Task: estimate the BEEF-vdW result for the hexagonal Zr3O(11-20) surface in P6_322, No. 182 (14.0 Å slab) (remark: doubtful: it includes the strain energy of another functional's geometry).
Answer: surface energy 2.17 J/m²

Task: estimate the HISS result for a 2D slab of monoclinic Sn2HfF8 in C2/m, No. 12 (2-layer slab).
Answer: electron affinity 1.55 eV